Computed values

ordered Ga0.5Al0.5As in C2/m, lattice parameters set to GaAlP2 values
functional: r2SCAN meta-GGA
calculated direct band gap: 0.632 eV